At the r²SCAN+rVV10 level, monoclinic (P21/c) Hf0.5Zr0.5O2 with Mg on 3.12% of the cation sites and compensating vacancies on 1.56% of the O sites (clamped to the polar phase's (001) plane at 0% biaxial strain, in its own lowest orientation, one quasi-random Zr16Hf15MgO63 cell) (remark: not checked against measurements) shows a mean strain-clamped static permittivity, electronic plus ionic of 18.2, a clamped static out-of-plane κ for the long axis along the film normal and the 2-fold axis in the film plane of 15.4, an average high-frequency dielectric constant ε_∞ of 4.69, a minimum principal value of the static relative permittivity tensor at fixed strain of 15.0, a middle principal static relative permittivity at fixed strain of 19.5 and a largest principal static dielectric constant at fixed strain of 20.1.

According to DFT-r2SCAN, a freestanding (001) thin film (t = 2.34 nm) of titanium disilicide (Fddd, No. 70) (11-atomic-layer slab, current in the [100] direction at 300 K, axes chosen so that a < b < c) (remark: not checked against measurements) has a ballistic electrical conductance per unit width with a rigid -0.2 eV shift of the Fermi level of 17.5 G₀/nm, a ballistic electrical conductance per unit width with a rigid -0.1 eV shift of the Fermi level of 16.1 G₀/nm, a ballistic electrical conductance per unit width with a rigid +0.1 eV shift of the Fermi level of 15.6 G₀/nm and a ballistic electrical conductance per unit width with a rigid +0.2 eV shift of the Fermi level of 17.2 G₀/nm.

According to ωB97M-V//ωB97X-D3(BJ), gaseous Sn(hmds) (name: (bis(trimethylsilyl)amido)tin) has a cation relaxation energy (E_relaxed − E_neutral geometry) of -0.37 eV and an E(anion, optimized) − E(anion, neutral geometry) of -0.28 eV.

According to transition-state theory on ωB97M-V//r²SCAN+rVV10, the reaction O-H* + ZrCl4 → O-ZrCl3* + HCl on amorphous HfO2 surface with an OH density of 6.7 nm⁻² (surface cell area 1.19 nm², p = 10 Pa) (remark: r2SCAN+rVV10 missed its lab check on sticking probabilities; includes a surface proton's move; one patch of a glass that a learned potential made; with estimated vibrations) has a base-10 logarithm of the per-site net rate in s⁻¹ at 150 °C, assuming no competing reactions of 0.2, a base-10 logarithm of the per-site net rate in s⁻¹ at 250 °C, assuming no competing reactions of 2.6, a base-10 logarithm of the per-site net rate in s⁻¹ at 350 °C, assuming no competing reactions of 3.9 and a base-10 logarithm of the per-site net rate in s⁻¹ at 450 °C, assuming no competing reactions of 4.1.

According to RPBE-D3//r²SCAN+rVV10, pyrrolidine adsorbed on hydroxylated α-Al2O3(0001), with 15.3 bridging OH per nm² (associative (non-dissociative) adsorption at 0.73 nm⁻²) (remark: not checked against measurements) has a binding energy to the surface (negative if bound) of -0.71 eV.

At the DFT-r2SCAN level, a Zn atom (bonded to 4 O at 1.86 to 2.11 Å) in amorphous In-Ga-Zn oxide (In:Ga:Zn = 2:1:1) (defect-free, quenched sample 3) (remark: such values missed their lab check; a learned potential made the glass; the sign means little, as η is near 1) shows a C_Q (e²qQ/h) of ⁶⁷Zn of -26.0 MHz and an EFG asymmetry parameter η of 0.90.

At the HISS level, a Na interstitial defect (Na_i) in alpha-quartz silica (spin magnetic moments of 0 and 1 μB in charge states +1 and 0, respectively) (remark: one charge is never the lowest (negative U); such values missed their lab check) shows a reorganization energy in charge state +1, from the optimized geometry of charge state 0 of 3.59 eV.

At the r²SCAN+rVV10 level, Pca2_1 ZrO2:Ce (12.5% of cation sites) with the dopants placed in successive adjacent cation planes perpendicular to the polar phase's c axis (no applied stress, Zr28Ce4O64 supercell, polarization reversed uniformly by way of the tetragonal phase) shows a mean anion displacement relative to the cations of 0.521 Å and an effective charge of an anion over its travel of -1.96 e.

At the r²SCAN+rVV10 level, wurtzite-structure GaN containing 12.5 at.% magnesium and 12.5 at.% hafnium relative to total cations (fully relaxed, one Ga36Mg6Hf6N48 SQS, uniform switching through the layered hexagonal (P6_3/mmc) structure) (remark: this method missed its lab check; real films switch at far lower fields) shows a theoretical intrinsic coercivity from the steepest slope of the polarization-reversal path, forward of 24.6 MV/cm and an intrinsic coercive field from the maximum slope of the switching path, backward of 25.8 MV/cm.

At the LC-ωPBE-D3(BJ)/SMD//B3LYP-D4 level, the aqueous cleavage of the Si-N bond of SiH2(NH2)-NHSiH3 (a cluster model of hydrogen-rich nitride or polysilazane) by F⁻ (associative pathway, 3 additional explicit waters, etchant concentration 1 mol/L) (remark: this method missed its lab check; ωB97M-V's Si-N barriers are far below those from measured etch rates) shows a Gibbs energy of activation at 25 °C taken as the largest increase from the reactants or any preceding minimum of 76.6 kJ/mol and a lg(k/s⁻¹) per bond from Eyring theory at 25 °C and c(etchant) = 1 mol/L of -0.6.

According to PBEsol ΔSCF on r²SCAN+rVV10 geometries, a surface Ga atom (bonded to 3 O, and to Br of the adsorbate; 1.1 Å below the adsorbate-free surface's top heavy atom) beside reacted HBr (split into Br (on Ga) and H (on O)) on OH-terminated amorphous InGaZnO4 (6.9 OH nm⁻²) (coverage 0.86 × 10¹⁴ cm⁻²) (remark: its lab check passed, but had no case like this; one small patch, and a learned potential made the glass; the surface is metastable, as it has a lower form; other products may be lower) has a ΔBE(Ga 2p3/2) vs. the substrate peak of 0.73 eV.

At the B2GP-PLYP-D3(BJ)//ωB97X-D3(BJ) level, the dipolar dissociation (DD) channel e⁻ + ICl2 → Cl⁻ + [ICl]⁺ + e⁻ (gas phase) (remark: not checked against measurements) shows a thermodynamic threshold (T = 0 K) of 7.26 eV.

According to optB88-vdW//r²SCAN+rVV10, the reaction [C11H19O2]* + Hf(NMe2)4 → NMe2* + [C11H19O2]Hf(NMe2)3* (Hf(NMe2)4 = tetrakis(dimethylamido)hafnium) at a full inhibitor layer of 2,2,6,6-tetramethyl-3,5-heptanedione (enol) (bound by Hthd → C11H19O2* + ½ H2; 1.3 per nm²) on clean tungsten (110) surface (1.48 nm² surface unit cell) (remark: not checked against measurements; from a constrained structure, not a true saddle) has an apparent activation energy relative to the separated reactants of 4.14 eV and a ΔE‡ (from the adsorbed state) of 5.23 eV.

According to scalar-relativistic r²SCAN, a neutral Ca atom interacting with a neutral Sn atom in vacuum (stationary Ca atom bombarded by Sn at the stated lab energy, classical treatment, repulsive wall only, lowest state found) (remark: not checked against measurements) has a nuclear stopping cross-section ε_n at an incident energy of 396 eV of 701 eV Å², a nuclear stopping cross-section ε_n at an incident energy of 1189 eV of 1240 eV Å², a nuclear stopping cross-section ε_n at an incident energy of 3962 eV of 2120 eV Å² and a nuclear stopping cross-section ε_n at an incident energy of 11886 eV of 3170 eV Å².

According to r²SCAN+rVV10, Br2 on bare NiSi(010), Miller indices referred to the Pnma cell with b as the short axis (coverage 0.89 per nm², reacted: split into 2 × Br (on Si), 1 Br-Br bond opened) (remark: the thin slab distorts; the surface is metastable, as it has a lower form) has a change in nonlocal dispersion energy on adsorption of -0.29 eV.

According to r²SCAN molecular dynamics, the recoil ejection of GeH from the surface of H-covered Si0.5Ge0.5(100)(2×1) (two H per dimer, one on each atom) (kick along the outward normal to the group GeH as a whole, which has 1 Ge-Ge and 2 Ge-Si bonds to the surface and whose Ge lies 1.46 Å below the highest atom, 1.22 nm² cell at 0 K) (remark: not checked against measurements) has a recoil energy threshold of 9.06 eV and a ratio of threshold recoil energy to frozen-atom removal energy of 1.45.

According to r²SCAN ΔSCF on HSE06 geometries, an O atom (bonded to 2 Hf at 1.91 to 1.99 Å with an angle of 158°; 2.6 Å from the defect's centre; 0.6 Å into the monoclinic HfO2 from the interface) at an O vacancy with added 2 H (charge -2; 1.2 Å into the monoclinic HfO2 from the interface) in a stack of monoclinic HfO2(001) on amorphous SiO2 (remark: atoms' shifts narrowly missed their lab check; one small model of the interface) has an O 1s XPS chemical shift from the mean line inside the monoclinic HfO2 layer of the defect-free stack of -1.59 eV.

According to DFT-r2SCAN, wurtzite-structure GaN containing 16.7 at.% magnesium and 16.7 at.% hafnium relative to total cations (stress-free, Ga32Mg8Hf8N48 SQS supercell, one configuration) (remark: not checked against measurements) has a stiffened longitudinal acoustic velocity along c of 6.55 km s⁻¹.

At the DFT-r2SCAN level, an O atom (bonded to 2 In and 1 Ga; 2.73 Å from the defect) at an O vacancy (charge 0; the missing O was bonded to 2 In and 1 Ga; nearest metals Ga at 1.6 Å, In at 1.9 Å, In at 2.4 Å, Ga at 3.0 Å and Ga at 3.4 Å) in a-InGaO (In:Ga = 1:2) (remark: such values missed their lab check; a learned potential made the glass) shows a ¹⁷O quadrupole coupling C_Q (eQV_zz/h) of 6.42 MHz and an EFG asymmetry parameter η of 0.12.

According to DFT-PBEsol, a Na atom occupying a Ga lattice site (NaGa) in cubic gallium arsenide (in the q = -2 charge state) (remark: its small supercell probably lowers the symmetry; rough, as an atom is too loosely held to be harmonic) has an on-site force constant of Na along the softest direction of 5.2 eV/Å², an on-site force constant of Na along the intermediate principal axis of 5.2 eV/Å² and an on-site force constant of Na along the stiffest direction of 5.3 eV/Å².

At the DFT-r2SCAN level, wurtzite-structure AlN containing 8.33 at.% zinc and 8.33 at.% silicon relative to total cations ((0001) film, +1% biaxial strain, one Al40Zn4Si4N48 SQS) (remark: not checked against measurements) shows a static dielectric constant perpendicular to c at fixed strain of 8.36 and an ε_∥(0) for E ∥ c at fixed strain of 9.76.

At the PBE0-D3(BJ) level, gaseous NbCl4(SMe) shows a permanent electric dipole moment of 2.23 D, an orbital energy of the HOMO of -7.94 eV, a calculated HOMO-LUMO separation of 3.93 eV, a ZPVE of 117.8 kJ/mol, a S°_298 of 447 J/(mol K) and a harmonic frequency of the mode with the highest IR intensity of 401 cm^-1.

According to LAK on r²SCAN geometries, the metal atom (of those within 4 Å) whose 1s level changes most at interstitial H (charge +1) in amorphous 5:1:3 indium-gallium-zinc oxide (remark: such values missed their lab check, which had only other elements; a learned potential made the glass; some sites include a lasting rearrangement of the glass) has a mean magnitude of the ¹¹⁵In quadrupolar coupling constant C_Q over 8 sites where that atom is In of 216 MHz, a minimum magnitude of the ¹¹⁵In quadrupolar coupling constant C_Q over 8 In sites of 78 MHz, a highest absolute value of C_Q(¹¹⁵In) across 8 sites occupied by indium of 355 MHz, a 1σ width of the distribution of indium-115 quadrupolar coupling (C_Q) magnitudes over 8 In sites of 100 MHz, a mean abs(C_Q) of ¹¹⁵In bonded to 5 O (5 sites) of 278 MHz and a mean abs(C_Q) of ¹¹⁵In bonded to 6 O (3 sites) of 112 MHz.

According to r²SCAN+rVV10 on rev-vdW-DF2 geometries, an ordered monolayer of the phosphonic acid C12H27O3P (R-PO(OH)2 → RPO3* + H2, R = dodecyl) on bare TiN(100) (3.2 molecules per nm², 2 per cell) (remark: this kind of calculation missed its lab check; such changes were mostly too negative) has a work function shift ΔΦ on coating of 0.91 eV.

According to DFT-HSE06, Y on C's site in C (Fd-3m) (neutral, 1 unpaired electron) (remark: from a small supercell, whose images affect the defect strongly; rough, as an atom is too loosely held to be harmonic) has an on-site force constant of Y along the softest direction of 18.2 eV/Å², an on-site force constant of Y along the intermediate principal axis of 35.8 eV/Å² and an on-site force constant of Y along the stiffest direction of 52.4 eV/Å².

According to transition-state theory on CCSD(T)//PBE0-D3(BJ), the gas-phase reaction Ga(OMe)3 + H2O → Ga(OH)(OMe)2 + MeOH (remark: not checked against measurements; the saddle lies below the separated products; the reactants first form a complex; the barrier from the reactants' complex may be much higher) has a decadic logarithm of the rate per molecule (s⁻¹) at T = 200 °C with 100 Pa of the co-reactant of 5.7, a decadic logarithm of the rate per molecule (s⁻¹) at T = 300 °C with 100 Pa of the co-reactant of 5.1 and a decadic logarithm of the rate per molecule (s⁻¹) at T = 400 °C with 100 Pa of the co-reactant of 4.8.

At the r²SCAN+rVV10 level, atomic F adsorbed on bare Ge(111), with adatoms and rest atoms (2×2) (coverage of 0.60 × 10¹⁴ cm⁻²) (remark: the gap nearly closes, so it's sensitive to the cell and method) shows a surface deformation energy of 0.69 eV, an interaction energy (E_int) of the distorted fragments, adsorbate and surface of -5.14 eV, a change in nonlocal dispersion energy on adsorption of -0.04 eV, a change in zero-point energy upon adsorption of 0.05 eV and a highest harmonic vibrational frequency of the adsorbate of 627 cm^-1.

At the PBE0-D3(BJ)//ωB97X-D3(BJ) level, the gas-phase ion-pair formation e⁻ + AlCl2(OH2) → AlCl2⁻ + H2O⁺ + e⁻ (remark: not checked against measurements) shows a thermodynamic threshold (T = 0 K) of 11.00 eV.

According to DFT-r2SCAN, a H–B defect pair (H_i–B_Si) in beta-silicon nitride (P6_3/m, No. 176) (in the q = 0 charge state) has an average Bader charge of 2 Si atoms 2.8 Å from the defect center of 3.09 e, a Bader charge of one Si atom 3.1 Å from the defect center of 3.08 e, a Bader charge of one N atom 3.2 Å from the defect center of -2.31 e, a Bader charge of one Si atom 3.5 Å from the defect center of 3.08 e, a Bader charge of one Si atom 3.6 Å from the defect center of 3.08 e and a Bader charge of one Si atom 3.7 Å from the defect center of 3.08 e.

According to r²SCAN+rVV10//rev-vdW-DF2, the surface step RuH(PF3)(ads) → RuH(ads) + PF3(ads) on CsCl-structured RuSi(110) with mixed Ru/Si termination (remark: the same calculation in rev-vdW-DF2 missed its lab check) has a transition-state energy relative to the adsorbed reactant of 1.20 eV.

According to ωB97M-V//ωB97X-D3(BJ), the gas-phase dissociation MgH(OH)⁻ → MgH⁻ + OH (remark: not checked against measurements) has a fragmentation energy at 0 K of 3.98 eV.

At the transition-state theory with Eckart tunneling on CCSD(T)//ωB97X-D3(BJ) level, SiH2Cl2 + (CH3)3CNH2 → SiHCl2NHC(CH3)3 + H2 (gas-phase protonolysis) (remark: the same calculation in ωB97M-V missed its lab check on rates) shows a log10(k_∞/cm³ molecule⁻¹ s⁻¹) at 100 °C of -34.2, a log10(k_∞/cm³ molecule⁻¹ s⁻¹) at 200 °C of -30.4, a log10(k_∞/cm³ molecule⁻¹ s⁻¹) at 300 °C of -27.8 and a log10(k_∞/cm³ molecule⁻¹ s⁻¹) at 400 °C of -25.9.